Computed values

## Au₂CaO₄ (No. 88)
r2SCAN shifted to the HSE06 gap results
optical absorption edge at 1 μm⁻¹ (direct transitions only): 3.71 eV
calculated excess of the optical onset over the energy gap: 0.35 eV
optical absorption edge at 10 μm⁻¹ (direct transitions only): 4.23 eV
direct-transition absorption coefficient α(589 nm): 0.00 per μm
ideal solar cell efficiency η (thickness L = 0.5 μm, direct absorption): 0.7 %

## PuRb₃F₆ (No. 14)
HSE06 results
calculated Eg: 3.49 eV

## PtNiFe₄ (No. 47)
r2SCAN results
density of states at the Fermi level with spin-orbit coupling: 0.58 per eV per atom
spin-orbit-corrected cohesive energy E_coh: 4.80 eV atom⁻¹

## GaNaRb₂Sb₂ (No. 72)
r2SCAN+rVV10 results
hole mass along the a-axis: 0.40 m_e
hole effective mass along c: 1.6 m_e
mh* along b: 14 m_e